{"compound": "AlIn2Sb3", "space_group": "P3m1", "method": "r²SCAN", "lattice constant a [Å]": 4.546, "lattice constant c [Å]": 11.14}
{"compound": "Si2GeSn", "space_group": "R3m", "system": "neutral Si interstitial (Si_i), pure-element reservoirs, 28-atom supercell", "method": "PET-MAD-S 1.6 (machine-learned potential)", "formation energy [eV]": 3.19}
{"compound": "ZnHg2MgS4", "space_group": "Pmm2", "system": "S-site As (As_S) (next to 4 Hg), 25% As doping", "method": "GGA-PBEsol", "lattice constant a [Å]": 3.926, "lattice constant b [Å]": 3.932, "lattice constant c [Å]": 12.16, "mean distance from the doped site to its 4 nearest neighbours [Å]": 2.615, "change in volume per atom [%]": 1.736}
{"compound": "TiZrS3Se", "space_group": "P3m1", "system": "S-site As (As_S) (site 2 of 3), site fraction 1/12", "method": "DFT-LDA", "density of states within about 0.4 eV of the Fermi level [states/eV per atom]": 0.325}
{"compound": "Nb2CN", "space_group": "P3m1", "system": "(11-20) surface, 8.1 Å film", "method": "GGA-PBEsol", "density of states within about 0.2 eV of the Fermi level [states/eV per atom]": 0.549}
{"compound": "geikielite (magnesium titanate)", "space_group": "R-3", "method": "r²SCAN", "calculated smallest direct gap [eV]": 4.074, "lab value": "band gap = 3.7 eV (298 K)"}
{"compound": "MoWLi12N8", "space_group": "P-4m2", "method": "GGA-PBEsol", "lattice constant a [Å]": 6.626, "lattice constant c [Å]": 4.880}
{"compound": "Zn4MgO5", "space_group": "R-3m", "system": "neutral vacant O site (Va_O) (site 1 of 3), pure-element reservoirs, 40-atom supercell", "method": "optB88-vdW", "remark": "doubtful: it includes the strain energy of another functional's geometry", "formation energy [eV]": 5.88}
{"compound": "CdZn5S4Te2", "space_group": "Cm", "method": "GGA-PBEsol", "remark": "doubtful", "hole mass (harmonic mean over directions) [m_e]": 0.537}
{"compound": "MnPbCl2I2", "space_group": "P2/m", "system": "two-dimensional (2D) nanosheet, 2-layer-thick film", "method": "PBE+D3(BJ)", "net magnetic moment [μB/atom]": 0.83}
{"compound": "AgGaS2 (silver gallium sulfide)", "system": "thin (110)-oriented layer, thickness ≈ 8 Å, indices referred to the ordered cell", "method": "r²SCAN", "calculated band gap [eV]": 2.07}
{"compound": "Ba4ZrSn3P4Cl4", "system": "sheet", "method": "GGA-PBEsol", "remark": "doubtful", "work function [eV]": 3.58}
{"compound": "Ga3As2Sb", "space_group": "I-4m2", "system": "(100) face, film thickness 8.4 Å", "method": "GGA-PBE", "surface energy [J/m2]": 0.50}
{"compound": "ScLa3", "space_group": "Imm2", "system": "(100) face, film thickness 5.4 Å", "method": "r2SCAN+D3(BJ)-ATM", "work function [eV]": 2.81}
{"compound": "Cu2ZrP2", "space_group": "P-3m1", "system": "(0001) surface, 6.1 Å film", "method": "vdW-DF-C09", "work function [eV]": 4.47}
{"compound": "Ag3Al4", "space_group": "I4/mmm", "system": "neutral N interstitial, 35-atom cell", "method": "GGA-PBEsol", "density of states within about 0.4 eV of the Fermi level [states/eV per atom]": 0.336}
{"compound": "In2AuSb2", "space_group": "P2/c", "system": "(001) face, film thickness 5.7 Å", "method": "PBE+D3(BJ)", "density of states within about 0.2 eV of the Fermi level [states/eV per atom]": 0.444}
{"compound": "HAlO2", "space_group": "Cmc2_1", "system": "two-dimensional (2D) nanosheet, layer count 1", "method": "HSE06@PBE", "calculated band gap [eV]": 5.89}
{"compound": "AgLaO2", "space_group": "P6_3/mmc", "system": "(11-20) face, film thickness 7.7 Å", "method": "PBE+D3(BJ)", "calculated band gap [eV]": 2.54}
{"compound": "ZnBe3S2Se2", "space_group": "R3m", "system": "(11-20) face, film thickness 7.2 Å", "method": "GGA-PBEsol", "electron affinity [eV]": 3.50}
{"compound": "ZnSiN2", "space_group": "P3m1", "system": "(11-20) surface, 7.6 Å film", "method": "r²SCAN", "ionization energy [eV]": 5.27}
{"compound": "Cu4SrAs2", "space_group": "R-3m", "system": "(10-10) face, film thickness 4.9 Å", "method": "GGA-PBE", "work function [eV]": 3.95}
{"compound": "GeSiO4", "space_group": "I4_1md", "system": "(110) face, film thickness 8.6 Å", "method": "GGA-PBE", "ionization energy [eV]": 8.42}
{"compound": "Ti2Si3C5", "space_group": "P3m1", "method": "SevenNet-0 (machine-learned potential)", "formation energy [eV/atom]": -0.26}
{"compound": "Ge2SnN4", "space_group": "I-42d", "method": "GGA-PBE", "volume [Å³/atom]": 12.8}
{"compound": "Sn3ZrO8", "space_group": "Immm", "system": "neutral vacant O site (Va_O) (site 3 of 3), pure-element reservoirs, 24-atom supercell", "method": "GGA-PBEsol", "formation energy [eV]": 4.27}
{"compound": "NiAs-type vanadium phosphide", "system": "(10-10) face, film thickness 10.7 Å", "method": "GGA-PBE", "density of states within about 0.2 eV of the Fermi level [states/eV per atom]": 0.887}
{"compound": "GaBSb2", "space_group": "P3m1", "system": "neutral vacant B site (Va_B) (site 1 of 2), calculated in a cell of 32 atoms", "method": "GGA-PBEsol", "density of states within about 0.4 eV of the Fermi level [states/eV per atom]": 0.173}
{"compound": "beta-gallium(II) sulfide", "space_group": "P6_3/mmc", "system": "two-dimensional (2D) nanosheet, 2-layer-thick film", "method": "PBE+D3(BJ)", "electron affinity [eV]": 3.87}
{"compound": "AlFeLuO4", "space_group": "Cm", "method": "r²SCAN", "largest spin moment on one atom [μB]": 3.649}
{"compound": "ZrHfS2Te2", "space_group": "P3m1", "system": "neutral vacant Hf site (Va_Hf), calculated in a cell of 24 atoms", "method": "PBE+D3(BJ)", "mean outward shift of the defect site's first shell of neighbours [Å]": -0.062, "largest shift of a host atom [Å]": 0.364}
{"compound": "BiLiSeTe", "space_group": "Pmn2_1", "system": "(100) face, film thickness 6.7 Å", "method": "GGA-PBEsol", "ionization energy [eV]": 4.89}